{"formula": "tetragonal ZnFe2RuC", "sg": "P4/mmm", "case": "+3.6% strain applied along the [001] axis", "xc": "MACE-MPA-0 (machine-learned potential)", "volume [Å³ per atom]": 12}
{"formula": "K3AlF6", "sg": "I4/mmm", "xc": "PBEsol", "mean electron mass [electron masses]": 0.58}
{"formula": "SbTe2", "sg": "C2/m", "case": "on the lattice of AsTe2", "xc": "r2SCAN", "density of states within about 0.2 eV of the Fermi level [states/eV per atom]": 0.429}
{"formula": "PbSn4Se5", "sg": "C2/m", "xc": "r2SCAN", "shortest distance from Pb to its first shell of neighbours [Å]": 3.068, "longest distance from Pb to its first shell of neighbours [Å]": 3.072}
{"formula": "tetragonal Ni3Pt4Co", "sg": "I4/mmm", "xc": "SevenNet-0 (machine-learned potential)", "volume [Å³ per atom]": 13}
{"formula": "MnAu4Cd3", "sg": "I4/mmm", "xc": "PBEsol", "volume [Å³ per atom]": 18}
{"formula": "AlB2-type TiB2", "sg": "P6/mmm", "case": "strained +2.25% in shear between [1-100] and [11-20]", "xc": "HLE17", "density of states within about 0.2 eV of the Fermi level [states/eV per atom]": 0.151, "mean Fermi velocity [10⁵ m/s]": 3.961}
{"formula": "tetragonal Ta2Lu3N5O2", "sg": "I4/mmm", "xc": "PBEsol", "remark": "doubtful: the gap is so narrow that the bands may be inverted", "mean electron mass [electron masses]": 0.11}
{"formula": "Al8N4AsP3", "sg": "Cm", "case": "+2.25% uniaxial strain along [010], other dimensions held", "xc": "OFR2", "energy relative to the unstrained cell [meV/atom]": 5.070, "uniaxial stress, positive in tension [GPa]": 4.747}
{"formula": "Co2Mg3", "sg": "P-3m1", "xc": "PET-OMat-S (machine-learned potential)", "remark": "doubtful: the cell is unstable against strain in DFT", "elastic constant C11 [GPa]": -9.07, "elastic constant C12 [GPa]": 163.1, "elastic constant C13 [GPa]": 29.20, "elastic constant C33 [GPa]": 95.60, "elastic constant C44 [GPa]": 6.55}
{"formula": "C12F8AuN5O3", "sg": "C2", "xc": "r2SCAN+D3(BJ)", "computed smallest direct gap [eV]": 1.582}
{"formula": "tetragonal Cd4Rh2Mn", "sg": "P4/mmm", "xc": "PBEsol", "energy of formation [eV per atom]": 0.1}
{"formula": "β-Cr2N", "sg": "P-31m", "case": "-1.6% uniaxial strain along [0001]", "xc": "LDA", "density of states within about 0.2 eV of the Fermi level [states/eV per atom]": 1.006}
{"formula": "chalcopyrite InAgTe2", "case": "(100) biaxial strain, ε = -0.5%", "expt.": "unstrained InAgTe2 (I-42d): smallest direct gap = 1.12 eV (300 K, absorption)", "xc": "HSEsol", "computed smallest direct gap [eV]": 0.872}
{"formula": "trigonal BiCdKBr6", "sg": "P312", "xc": "HSE06", "computed smallest direct gap [eV]": 4.407, "shear modulus (Hill average) [GPa]": 4.92, "Young's modulus (Hill average) [GPa]": 13.00, "elastic constant C11 [GPa]": 26.60, "elastic constant C12 [GPa]": 14.08, "elastic constant C13 [GPa]": 8.07}
{"formula": "orthorhombic Cu2CaO3", "sg": "Pmmn", "case": "(001) biaxial strain, ε = +1%", "xc": "PBEsol", "density of states within about 0.4 eV of the Fermi level [states/eV per atom]": 0.287, "energy relative to the unstrained cell [meV/atom]": 1.414, "mean in-plane stress, positive in tension [GPa]": 1.801}